Computed values

Co2PdCu2 (space group C2/m), spins 120° spiral; LDA; largest spin moment on one atom: 1.407 μB; energy relative to the parallel start: 155.8 meV per Co atom
MoMnOsZn (space group F-43m); TM; theoretical band gap: 0.00 eV